DFT results

- bilayer of HfSSe (S-Hf-Se from the bottom) in AbC AbC stacking, sites labeled bottom to top, uppercase for anions and lowercase for cations: HSE06 on r2SCAN+rVV10 geometries (remark: not checked against measurements) theoretical electronic band gap 1.47 eV
- alpha-quartz SiO2, S-H pair (S_O–H_i), spin state with total moment 1 μB for defect charge 0 and 0 μB for defect charge -1, metastable form of the defect at charge -1: HISS (remark: one charge is never the lowest (negative U); one vibration describes it poorly; such barriers missed their lab check, and real ones can be far lower) classical electron capture barrier at charge 0 from the configuration coordinate diagram 0.17 eV, activation barrier for capture of an electron at charge 0, Marcus model 0.05 eV, Marcus hole-capture barrier, q = -1 0.76 eV
- Ga-Zn-O in the amorphous phase (Ga:Zn at. ratio 5:1), O atom (neighbours Ga at 1.87 Å (which has 4 O), Ga at 1.96 Å (5 O), Ga at 2.00 Å (4 O), Ga at 2.25 Å (5 O); 2.92 Å from the defect) at an O vacancy (charge +2; the missing O was bonded to 3 Ga; nearest metals Ga at 2.3 Å, Ga at 2.3 Å, Ga at 2.9 Å, Ga at 3.0 Å and Zn at 3.3 Å), spectral broadening 1 eV, measured ZnO peak used as the energy calibration standard: r2SCAN with a full core hole (remark: not checked against measurements; a learned potential made the glass; includes a lasting rearrangement of the glass) X-ray absorption cross-section σ at O K-edge peak 1 of 2 1.10 Mb, X-ray absorption cross-section σ at the 2nd of 2 O K-edge peaks 0.78 Mb
- vacancy on the Si site near the SiO2-on-4H-SiC(1-100) interface, 0.2 Å into the 4H-SiC from interface 2, at a site bonded to 3 C + 1 O, Fermi level at the VBM of 4H-SiC, against Si: r²SCAN (remark: one site in one model; the defect moves or rebonds away from this site; not checked against measurements) ΔE_f, charge state +2 6.08 eV, ΔE_f, charge state +1 6.75 eV, ΔE_f, charge state 0 8.07 eV
- periodic (111) heterostructure of alternating B1-phase SrO and BaO layers, period: 3 + 1 cation planes, stress: zero, space group: R-3m: r2SCAN+rVV10 (remark: not checked against measurements) effective coordination number (ECN) of barium 6, maximum barium offset with respect to its site in the ideal structure 0.00 Å, maximum oxygen offset with respect to its site in the ideal structure 0.15 Å
- Nb adatom on Ru(10-10): transition-state theory on PBEsol (remark: the same calculation in r2SCAN+rVV10 missed its lab check on barriers; the search for paths was incomplete) site-to-site jump frequency per path along the second-easiest direction at 25 °C 1.8e-09 s⁻¹, site-to-site jump frequency per path along the second-easiest direction at 100 °C 2.8e-05 s⁻¹, site-to-site jump frequency per path along the second-easiest direction at 250 °C 1.8 s⁻¹, site-to-site jump frequency per path along the second-easiest direction at 400 °C 820 s⁻¹
- diamond (C), S-S pair (S_C–S_C), charge -1, spin 1/2, about Cs symmetry, nucleus: S with 6 C at 1.66 to 2.10 Å and 1 S at 2.35 Å, part of the defect and with the most spin: PBEsol on HSE06 geometries (remark: the isotropic part lacks core polarization) A_iso(³³S) 231 MHz, ³³S axial hyperfine coupling constant b (where A∥ = a + 2b) 22.0 MHz
- reaction Ir(EtCp)(cod)* → Ir(cyclo[C(CH2CH2)CHCHCHCH])(cod)* + H* on Ir(100), cod: 1,5-cyclooctadiene: RPBE//rev-vdW-DF2 (remark: the reactant is unbound in this method, so this means little) activation energy from the adsorbed reactant 0.83 eV
- Ni diffusion in bulk Cu: PBEsol (remark: the same calculation in r2SCAN missed its lab check) ΔE_sub of Ni relative to the most stable Ni state there 0.00 eV, energy of the Ni–vacancy pair on the Cu lattice sites above the Ni ground-state configuration there 1.24 eV
- OH- and H-passivated Ge(100)-2×1 (one of each per dimer, OH lining one side of the row and H the other), surface Ge atom (bonded to 3 Ge, and to C of the adsorbate; 1.6 Å below the adsorbate-free surface's top heavy atom) beside reacted InMe3 (split into C2H6In (on O) and CH3 (on Ge)), 0.78 nm⁻² coverage: r2SCAN+rVV10 (remark: other products may be lower) shortest Ge–Ge bond 2.44 Å, maximum Ge–Ge bond length 2.49 Å, bond length between surface Ge and adsorbate C 1.97 Å
- reactant complex of the gas-phase protolysis Pt(MeCp)(CH3)Cl2 + HCl → Pt(MeCp)Cl3 + CH4, singlet spin state: ωB97X-D3(BJ) r(H–C) for the bond made in the reaction 3.23 Å, MBO of the H–C bond that forms in the reaction 0.00
- pristine cobalt (0001) substrate, surface Co atom (bonded to H and 9 Co; level with the adsorbate-free surface's top heavy atom; one of 2 alike) beside the adsorbed product of the step NMe2* → MeN=CH2* + H* (earlier: NMe2 is adsorbed alone), 1.19 nm⁻² coverage: r2SCAN on r2SCAN+rVV10 geometries (remark: the product may have lower forms) Bader charge on Co in the ground state 0.06 e, QTAIM charge of Co in the presence of the core hole, including the hole's charge -0.06 e, Co local magnetic moment (spin part, ground state) 1.81 μB, spin moment on the cobalt atom in the core-hole final state 0.46 μB